amorphous SiO2 with 4.1 OH per nm², MoOCl4 adsorbed on a full inhibitor layer of (dimethylamino)trimethylsilane (bound by SiMe3(NMe2) + H* → SiC3H9* + C2H7N; 2.8 per nm²), less one molecule per cell,, 1.45 nm² cell by transition-state theory on r²SCAN+rVV10 (remark: not checked against measurements; one patch of a glass that a learned potential made; the slab has a lower form; with estimated vibrations) → Arrhenius activation energy of molecular desorption (400 °C) 0.48 eV, log10 of the prefactor of molecular desorption in s⁻¹ (400 °C) 16.6, log10 of the rate constant of molecular desorption in s⁻¹ (250 °C) 11.9, log10 of the rate constant of molecular desorption in s⁻¹ (400 °C) 13.0
amorphous Si3N4 with 4.3×10¹⁴ cm⁻² NH2 and 4.3×10¹⁴ cm⁻² NH, (benzene)(1,3-cyclohexadiene)ruthenium adsorbed, surface cell area 1.16 nm² by transition-state theory on r²SCAN+rVV10 (remark: not checked against measurements; one patch of a glass that a learned potential made; the slab has a lower form) → Arrhenius activation energy of molecular desorption (250 °C) 0.80 eV, log10 of the prefactor of molecular desorption in s⁻¹ (250 °C) 18.0, log10 of the rate constant of molecular desorption in s⁻¹ (150 °C) 8.4, log10 of the rate constant of molecular desorption in s⁻¹ (250 °C) 10.3, log10 of the rate constant of molecular desorption in s⁻¹ (350 °C) 11.5, log10 of the rate constant of molecular desorption in s⁻¹ (450 °C) 12.3
amorphous Al2O3 with 7.2×10¹⁴ OH/cm², MoO2Cl2 adsorbed on a full inhibitor layer of 1,2,4-triazole (bound by triazole + OH* → C2H2N3* + H2O; 2.7 per nm²), surface cell area 1.11 nm² by transition-state theory on rev-vdW-DF2//r²SCAN+rVV10 (remark: not checked against measurements; one patch of a glass that a learned potential made; the slab has a lower form; with estimated vibrations) → Arrhenius activation energy of molecular desorption (400 °C) 1.00 eV, log10 of the rate constant of molecular desorption in s⁻¹ (250 °C) 7.6, log10 of the rate constant of molecular desorption in s⁻¹ (400 °C) 9.8, log10 of the rate constant of molecular desorption in s⁻¹ (550 °C) 11.2